r²SCAN+rVV10 predicts that C₁₀H₆N₈ (P2₁/c) has an electrons per atom (filled shells, C 2p) of 2.4, a band centre from the valence band top (filled shells, C 2p) of -5.83 eV, an electrons per atom (filled shells, H 1s) of 0.7, a band centre from the valence band top (filled shells, H 1s) of -6.43 eV, an electrons per atom (filled shells, N 2p) of 3.2 and a band centre from the valence band top (filled shells, N 2p) of -4.35 eV.
DFT-r2SCAN gives Mg₄P₆Rh₇ (Im3̄m) an absorption of a small sphere in water (400 to 700 nm) of 12 μm²/μm³ and an absorption of a small sphere in water (700 to 1350 nm) of 3.9 μm²/μm³.
DFT-r2SCAN gives Cu₂Ga₂Hf (P4/nmm) a formation energy of -0.3 eV per atom.
r²SCAN+rVV10 gives CuInZrTe2Se (Cmcm) a states at the Fermi level per eV per atom of its element (Cu 3d) of 0.003, a states at the Fermi level per eV per atom of its element (In 5s) of 0.005, a states at the Fermi level per eV per atom of its element (In 5p) of 0.001, a states at the Fermi level per eV per atom of its element (Zr 4d) of 0.028, a states at the Fermi level per eV per atom of its element (Te 5s) of 0.00 and a states at the Fermi level per eV per atom of its element (Te 5p) of 0.005.
DFT-r2SCAN gives CuPd₆Zn (P4/mmm) a field gradient Vzz (Cu) of -0.12 ×10²¹ V/m², a field gradient's asymmetry (Cu) of 0.00, a quadrupole coupling size (Cu) of 0.615 MHz, a highest NQR line (Cu) of 0.308 MHz, a field gradient Vzz (Zn) of -0.23 ×10²¹ V/m² and a field gradient's asymmetry (Zn) of 0.00.
DFT-r2SCAN predicts that AgB₂Ir₂ (I4/mmm) has an elastic constant (C11) of 350 GPa, an elastic constant (C12) of 100 GPa, an elastic constant (C13) of 146 GPa, an elastic constant (C33) of 287 GPa, an elastic constant (C44) of 114 GPa and an elastic constant (C66) of 72.3 GPa.
DFT-r2SCAN gives Ti5Si3B (P63/mcm) a states at the Fermi level per eV per atom of its element (Ti 3d) of 1.05, a states at the Fermi level per eV per atom of its element (Si 3p) of 0.14 and a states at the Fermi level per eV per atom of its element (B 2p) of 0.24.
DFT-r2SCAN predicts that Ge₂NiRuSr (I4̄m2) has a nearest neighbours (Ni–Ge) of 2.40 Å, a nearest neighbours (Ru–Ge) of 2.40 Å and a nearest neighbours (Sr–Ge) of 3.26 Å.
r²SCAN+U gives CsNiO₈Se₂ (R3̄) a mean electron effective mass of 8.50 electron masses.
DFT-r2SCAN gives MnNiPtV (Pmmm) a nearest neighbours (Ni–Pt) of 2.63 Å and a nearest neighbours (V–Mn) of 2.63 Å.
r²SCAN shifted to the HSE06 gap predicts that CsPtCuH6 (P312) has a refractive index at 589 nm (across c) of 2.46 and a refractive index at 589 nm (along c) of 1.94.
r²SCAN+U gives Cl₆InKU (P3̄1c) a nearest neighbours (U–Cl) of 2.64 Å, a nearest neighbours (In–Cl) of 3.17 Å and a nearest neighbours (K–Cl) of 3.19 Å.